According to AM05, Hg$_6$Se$_4$TeS in Cm, monoclinic (remark: doubtful: it includes the strain energy of another functional's geometry) has a ΔH$_{mix}$ relative to Hg$_3$Se$_2$Te (P3m1) and Hg$_3$Se$_2$S (P3m1) of 0.869 meV/atom.